Simulation summary

ScAsS (No. 62), (001) facet, terminated by Sc over S; DFT (r2SCAN); shift of the outer Sc atoms toward the vacuum, relative to the slab midplane -1.22 Å
Li$_2$Nd$_2$Si$_3$ (lithium neodymium silicide) (No. 63), (100) facet, terminated by Li$_2$Nd$_2$Si$_3$ over Li$_2$Nd$_2$Si$_3$; DFT (r2SCAN); shift of the outer Li atoms toward the vacuum, relative to the slab midplane 0.23 Å; shift of the outer Nd atoms toward the vacuum, relative to the slab midplane -0.15 Å